Simulation summary

r2SCAN meta-GGA gives Mg3WO6 (R-3) an electron mass m* in the basal (ab) plane of 4.8 m0 and an effective mass of electrons along the crystallographic c axis of 3.2 m0.
r2SCAN meta-GGA gives Mg2C3 (Pnnm) an electron effective mass along [100] of 0.39 m0, an effective mass of electrons along the crystallographic b axis of 0.71 m0 and an effective mass of electrons along the crystallographic c axis of 0.72 m0.
r2SCAN meta-GGA predicts that KTl2LuF6 (I4/m) has an electron mass m* in the basal (ab) plane of 0.46 m0 and an effective mass of electrons along the crystallographic c axis of 0.99 m0.
r2SCAN+U gives Li2Mn3SbO8 (C2/m) an effective electron mass at 19° to the a direction of 0.83 m0, an effective mass of electrons along the crystallographic b axis of 1.5 m0 and an electron effective mass along a direction 19° from the reciprocal axis c* of 1.9 m0.
r2SCAN meta-GGA predicts that CaAuF5 (P-1) has an effective electron mass at 5° to the [01−1] direction of 3.4 m0 and an effective electron mass at 14° to the [011] direction of 9.9 m0.
r2SCAN+rVV10 predicts that CsHg2Br5 (P2_1/m) has an effective electron mass at 3° to the a direction of 0.20 m0, an electron effective mass along a direction 3° from the reciprocal axis c* of 0.70 m0 and an effective mass of electrons along the crystallographic b axis of 0.71 m0.
r2SCAN+rVV10 gives C12H24N10O8Zn (P-1) an effective electron mass at 11° to the [110] direction of 3.7 m0 and an effective electron mass at 7° to the [1−10] direction of 10 m0.
r2SCAN+rVV10 predicts that K3ZnCl5 (I4/mcm) has an electron mass m* in the basal (ab) plane of 0.50 m0 and an effective mass of electrons along the crystallographic c axis of 0.46 m0.
r2SCAN+rVV10 gives RbHoTe2 (R-3m) an electron mass m* in the basal (ab) plane of 0.41 m0 and an effective mass of electrons along the crystallographic c axis of 0.71 m0.
r2SCAN meta-GGA predicts that Bi2MoO6 (Pbca) has an electron effective mass along [100] of 0.22 m0 and an effective mass of electrons along the crystallographic c axis of 0.29 m0.
r2SCAN+U predicts that Ac3Al2TiO9 (C2/m) has an effective mass of electrons along the crystallographic b axis of 1.2 m0, an effective electron mass at 21° to the [101] direction of 1.5 m0 and a me* along [10−1] of 15 m0.
r2SCAN+rVV10 gives C4H10N4O2 (C2/c) an electron m* at 19° relative to the c axis of 8.5 m0, an effective electron mass at 19° to the a* axis of 25 m0 and an effective mass of electrons along the crystallographic b axis of 32 m0.
r2SCAN meta-GGA predicts that sodium sulfite (P-3) has an electron mass m* in the basal (ab) plane of 1.6 m0 and an effective mass of electrons along the crystallographic c axis of 1.3 m0.
r2SCAN+U predicts that Li2AgUCl8 (P-1) has an electron effective mass along a direction 18° from the reciprocal axis c* of 7.8 m0 and an effective electron mass at 8° to the [1−10] direction of 33 m0.
r2SCAN meta-GGA gives SrZrO3 (P4mm) an electron mass m* in the basal (ab) plane of 0.45 m0 and an effective mass of electrons along the crystallographic c axis of 2.7 m0.
r2SCAN+rVV10 gives C12H14N2O6S (C2/c) an effective mass of electrons along the crystallographic c axis of 2.0 m0, an effective mass of electrons along the crystallographic b axis of 4.9 m0 and a conduction-band effective mass along the bc-plane normal of 16 m0.